Calculated properties

At the r2SCAN with spin–orbit coupling level, Ni2Rh2Ru (space group No. 164) shows a rhodium orbital moment m_orb for S ∥ c of 0.015 μB and a local orbital moment on Rh for spin quantisation along the a axis of 0.019 μB.
At the r2SCAN meta-GGA level, Mo2CoB2 (space group P4/mbm) shows a DOS at EF of 0.45 per eV per atom and a bare electronic specific heat coefficient γ of 5.30 mJ/(mol K²).
According to r2SCAN with HSE06 band edges, Ho on Na's site in RbNa2TmF6 (space group R3) (site 3a at 0 0 0.22) (remark: 4f levels left out) has a charge-state transition level (+2/+1) referenced to the VBM of 6.94 eV, a charge-state transition level (+2/+1) under the CBM of 1.58 eV, a charge-state transition level (+1/0) referenced to the VBM of 6.98 eV and a charge-state transition level (+1/0) under the CBM of 1.54 eV.
According to r2SCAN with spin–orbit coupling, Ba2Cr2CsH11 (space group No. 139) has a local orbital moment on Cr for spin quantisation along the a axis of -0.017 μB.
At the r2SCAN+rVV10 with HSE06 band edges level, Rb2CaH4(001) deposited on PbClF(001) (remark: this method missed its lab check) shows a band offset CBM(film) − CBM(substrate) of 3.31 eV.
At the r2SCAN meta-GGA level, Sr2AuGa4Ge3 (space group P-4m2) shows a modulus of the gold nuclear quadrupole coupling e²Qq/h of 203 MHz and a highest-frequency Au NQR line of 102 MHz.
At the r2SCAN+rVV10 level, Ga–Sb–Se glass (24 at.% Ga, 9 at.% Sb and 67 at.% Se) shows a mean number of nearest neighbours of 2.835.
At the r2SCAN+rVV10 level, the Mössbauer hyperfine parameters of 189Os in Ag2Cl8OsTl (space group No. 2) shows an Os quadrupole coupling constant of 4.28 mm/s, a zz component of the Os electric-field-gradient tensor in its principal axis system of 6.00 ×10²¹ V/m² and an osmium electric field gradient (EFG) asymmetry parameter of 0.58.
According to r2SCAN meta-GGA, amorphous Al0.9Si0.1N1.03 on 4H-SiC (remark: a learned potential made the glass) has a density ρ of the insulating film of 3.076 g/cm³ and an electronic dielectric constant of the gate insulator of 4.421.
At the r2SCAN meta-GGA level, In2PdSr8 (space group No. 12) shows a zz component of the Pd electric-field-gradient tensor in its principal axis system of 3.42 ×10²¹ V/m², a palladium electric field gradient (EFG) asymmetry parameter of 0.58, a modulus of the palladium nuclear quadrupole coupling e²Qq/h of 54.6 MHz, a highest-frequency Pd NQR line of 15.5 MHz, a zz component of the In electric-field-gradient tensor in its principal axis system of -7.70 ×10²¹ V/m² and an indium electric field gradient (EFG) asymmetry parameter of 0.70.
According to r2SCAN with spin–orbit coupling, O4Se4TiY4 (space group No. 12) (remark: The undoped crystal's own electrons and holes change the coefficient by 10 μV/K or more up to 10¹⁸ per cm³ at 600 K and up to 10²⁰ at 900 K, and the second set's often at heavier doping and lower temperature too. Those values, of which some even have their sign reversed, hang on the gap, and on giving electrons and holes the same relaxation time. r2SCAN usually makes a gap too narrow. HSE06 gives these bands a gap of 1.18 eV) has an intrinsic thermopower at 300 K with a scattering rate proportional to the density of states of -319 μV/K.
At the r2SCAN with HSE06 band edges level, V on Zr's site in Ca2Zr3O8 (space group C2/m) (site 4h at 0 0.26 0.5, in the growth that favours it most) shows a ΔHf (EF = E_VBM + Eg/2) of 0.12 eV.
At the r2SCAN with spin–orbit coupling level, CrLa2MgO6 (space group No. 2) shows a mL(Cr) with the spin axis along [0.40 1 −0.19] of -0.032 μB and a mL(Cr) with the spin axis along [1 −0.54 0.36] of -0.031 μB.
According to r2SCAN with spin–orbit coupling, p-type carriers in O12Sc4Zr3 (space group No. 1) (remark: The holes are so heavy that they may hop rather than move in bands, which the calculation assumes) has a largest ratio of power factor to scattering time at 300 K of 9.5 ×10¹⁰ W/(m K² s), a largest ratio of power factor to scattering time at 600 K of 12 ×10¹⁰ W/(m K² s) and a largest ratio of power factor to scattering time at 900 K of 12 ×10¹⁰ W/(m K² s).
According to r2SCAN+rVV10 with HSE06 band edges, P-3m1 Er2O2Se(0001) on R-3m GeSb2Te4(0001) (remark: 4f levels left out; this method missed its lab check) has a band offset VBM(film) − VBM(substrate) of -0.22 eV and a band offset CBM(film) − CBM(substrate) of 2.63 eV.
According to r2SCAN meta-GGA, ErS2 (space group No. 14) has a polaron-renormalised hole mass of 0.47 m₀.
At the r2SCAN+U level, MnMoO6Sr2 (space group No. 87) shows an rms atomic displacement of strontium per Cartesian direction at 0 K of 0.041 angstrom, an rms atomic displacement of manganese per Cartesian direction at 0 K of 0.037 angstrom, an rms atomic displacement of molybdenum per Cartesian direction at 0 K of 0.031 angstrom and an rms atomic displacement of oxygen per Cartesian direction at 0 K of 0.061 angstrom.
At the r2SCAN meta-GGA level, Y2IrGa (space group P21/m) shows a zz component of the Ir electric-field-gradient tensor in its principal axis system of 28.3 ×10²¹ V/m², an iridium electric field gradient (EFG) asymmetry parameter of 0.11, a modulus of the iridium nuclear quadrupole coupling e²Qq/h of 558 MHz and a highest-frequency Ir NQR line of 279 MHz.
According to HSE06 with spin–orbit coupling, electron carriers in orthorhombic B3BiO6 has a largest ratio of power factor to scattering time at 300 K of 6.0 ×10¹⁰ W/(m K² s), a largest ratio of power factor to scattering time at 600 K of 11 ×10¹⁰ W/(m K² s) and a largest ratio of power factor to scattering time at 900 K of 16 ×10¹⁰ W/(m K² s).
According to r2SCAN+rVV10, Ca2InAlSe5 (space group Cmc21) has an RMS atomic displacement (Al, a axis, 298 K) of 0.093 angstrom, a root mean square displacement (RMSD) of Al along the crystallographic b axis at 298 K of 0.112 angstrom, an rms vibrational amplitude of aluminum in the c direction at 298 K of 0.102 angstrom, an RMS atomic displacement (Se, a axis, 298 K) of 0.103 angstrom, a root mean square displacement (RMSD) of Se along the crystallographic b axis at 298 K of 0.112 angstrom and an rms vibrational amplitude of selenium in the c direction at 298 K of 0.109 angstrom.
According to r2SCAN meta-GGA, AuCu6 (space group No. 166) has a zz component of the Au electric-field-gradient tensor in its principal axis system of -3.47 ×10²¹ V/m², a gold electric field gradient (EFG) asymmetry parameter of 0.00, a modulus of the gold nuclear quadrupole coupling e²Qq/h of 45.9 MHz and a highest-frequency Au NQR line of 22.9 MHz.
According to r2SCAN meta-GGA, O6RhSr2Zn (space group No. 14) has an rms atomic displacement of strontium per Cartesian direction at 298 K of 0.090 angstrom, an rms atomic displacement of zinc per Cartesian direction at 298 K of 0.076 angstrom, an rms atomic displacement of rhodium per Cartesian direction at 298 K of 0.061 angstrom and an rms atomic displacement of oxygen per Cartesian direction at 298 K of 0.097 angstrom.
At the r2SCAN+U+rVV10 level, Br2IMnNa (space group No. 11) shows an electron effective mass for density of states calculations of 4.1 m₀, an electron effective density of states (Nc) at 300 K of 2.1e+20 cm^-3, an E(next same-spin CB) − E(lowest CB) of 0.22 eV, a hole effective mass of 1.1 m₀, an effective hole mass for density of states calculations of 3.3 m₀ and an effective DOS Nv (T = 300 K) of 1.5e+20 cm^-3.
According to r2SCAN shifted to the HSE06 gap, BaPtF (space group R-3m) has an absorption coefficient at 589 nm from direct transitions of 27 per μm.
At the r2SCAN with HSE06 band edges level, As_{In} in AsInLi4O6 (space group No. 5) (in the growth environment that most promotes this defect) (remark: further charges may be stable) shows a formation energy at the VBM for charge state +1 of 0.01 eV.
According to r2SCAN meta-GGA, the Mössbauer hyperfine parameters of 197Au in AsAu (space group No. 131) has a gold quadrupole splitting Δ of 4.52 mm/s, a zz component of the Au electric-field-gradient tensor in its principal axis system of 40.3 ×10²¹ V/m² and a gold electric field gradient (EFG) asymmetry parameter of 0.60.
According to r2SCAN+rVV10, AuCl6GaRb2 (space group No. 1) has a zz component of the Au electric-field-gradient tensor in its principal axis system of -40.3 ×10²¹ V/m², a gold electric field gradient (EFG) asymmetry parameter of 0.05, a modulus of the gold nuclear quadrupole coupling e²Qq/h of 534 MHz and a highest-frequency Au NQR line of 267 MHz.
According to r2SCAN+U, CaCl2EuH2 (space group No. 99) has a Curie transition temperature of 1.8 K, a mean-field ordering temperature of 2.5 K, an asymptotic Curie temperature of 2.5 K, a magnon band width of 0.30 meV, a spin-wave exchange stiffness D of 0.64 meV Å² and an exchange stiffness constant of 0.02 pJ/m.
At the r2SCAN meta-GGA level, the 193Ir Mössbauer spectrum of Ta5NbIr2 (space group P-4m2) shows an iridium quadrupole splitting Δ of 0.35 mm/s, a zz component of the Ir electric-field-gradient tensor in its principal axis system of 2.09 ×10²¹ V/m² and an iridium electric field gradient (EFG) asymmetry parameter of 0.73.
At the r2SCAN+rVV10 with HSE06 band edges level, a bilayer with BiClTe on top of WSi2N4 (remark: this method failed a lab check: barrier for holes) shows a band offset VBM(bottom layer) − VBM(top layer) of 0.155 eV.
At the r2SCAN meta-GGA level, Cr2Hf (space group No. 227) shows an a* value of -1.
According to r2SCAN meta-GGA, MoO4Tl2 (space group No. 5) has an RMS atomic displacement (O, a axis, 298 K) of 0.221 angstrom, a root mean square displacement (RMSD) of O along the crystallographic b axis at 298 K of 0.206 angstrom and an rms vibrational amplitude of oxygen in the c direction at 298 K of 0.202 angstrom.